DFT results

Within r2SCAN+rVV10, Ti3Te7 (space group P2_1/m) is found to have an energy of formation of -0.73 eV/atom. Within r²SCAN, V2HF3 (space group Amm2) is found to have an energy of formation of -2.31 eV/atom. Within r²SCAN, La2ThFe3Co10Ni2 (space group C2) is found to have a density of 8.70 g/cm³, an energy above competing phases of 148 meV/atom, a cohesive energy of 4.70 eV/atom and a states at Fermi level of 0.73 per eV per atom. Within r²SCAN, the (111) surface of Fe2AlB2 (space group Cmmm) is found to have a work function of 4.87 eV. Within GGA-PBEsol, FeNi6B3 (space group P6_3mc) is found to have an energy of formation of -0.28 eV/atom. W2O5 (space group Pmma) was studied in r2SCAN+U, where its shear modulus equals 84 GPa and its Young's modulus equals 222 GPa. Within r²SCAN, Cr3ZnB (space group Cmcm) is found to have an energy of formation of -0.09 eV/atom. La2NbAg (space group P21/c) was studied in r²SCAN, where its volume equals 27.8 Å³/atom. Within r2SCAN+U, CuScO3 (space group R3c) is found to have a calculated least direct gap of 1.33 eV. Within r2SCAN+rVV10, Zn2In2Se5 (space group Pm) is found to have an energy of formation of -0.75 eV/atom. CoGaSn2Sb3 (space group P-1) was studied in r2SCAN+rVV10, where its energy of formation equals -0.04 eV/atom. Zn4HfN4 (space group P1) was studied in r²SCAN, where its net moment equals 0.00 μB/atom. Zr2Zn2Sn (space group P-62m) was studied in r²SCAN, where its density equals 7.58 g/cm³, its energy above competing phases equals 50 meV/atom, its cohesive energy equals 3.95 eV/atom and its states at Fermi level equals 0.60 per eV per atom. Within r²SCAN, Ba2SmMgN3 (space group P2_1) (remark: 4f levels left out) is found to have a calculated least direct gap of 1.96 eV. LiLa3HfTiO9 (space group P3c1) was studied in r²SCAN, where its density equals 6.82 g/cm³, its energy above competing phases equals 38 meV/atom and its cohesive energy equals 6.87 eV/atom. Within r2SCAN+rVV10, a (11-20)-oriented Th3BiSb3 surface (space group R3c) is found to have a surface energy of 1.22 J/m2. Within DFT (HSE06), Mg6Ni3Fe2O12 (space group C2) (start: HSE06) is found to have a band gap of the HSE06 run from which G0W0 starts of 3.21 eV. Within r²SCAN, ErMnSi (space group P4/nmm) is found to have a gain of a spin spiral over the lowest collinear order of 0.0 meV per magnetic atom, a twist of the spin spiral of 0 ° per nm and an angle from collinear of the spiral's nearest spins that turn of 0.00 °. Within r²SCAN, SrLa2ZnO5 (space group Ccce) is found to have a net moment of 0.00 μB/atom. ScCo3Ge3 (space group C2/m) was studied in r²SCAN, where its density equals 7.69 g/cm³, its cohesive energy equals 4.57 eV/atom and its states at Fermi level equals 0.324 per eV per atom. La4GdO7 (space group R-3m) was studied in r²SCAN (remark: the magnetic order is undecided), where its net moment equals 0.67 μB/atom. Within HSE, chalcopyrite AgGaSe2 is found to have a calculated band gap of 1.40 eV. In the lab, AgGaSe2 (I-42d) shows a band gap of 1.83 eV (chalcopyrite, 300 K). MnFe6Al3 (space group P21/m) was studied in the RPA on the volume (on r2SCAN's orbitals), where its volume by the RPA equals 12.74 Å³ per atom. Ca2AlF7 (space group Pnma) was studied in r²SCAN, where its shear modulus equals 21 GPa and its Young's modulus equals 58 GPa.